crystal; space group; method; remark; result
cubic nickel; Fm-3m; PBEsol; not checked against measurements; bulk ballistic conductance per area at 300 K (along [111]) 1.82 ×10¹⁵ S/m²
cubic Al2Sc; Fd-3m; RPBE on rescaled r2SCAN geometries; not checked against measurements; bulk ballistic conductance per area at 300 K (along [10-1]) 0.533 ×10¹⁵ S/m²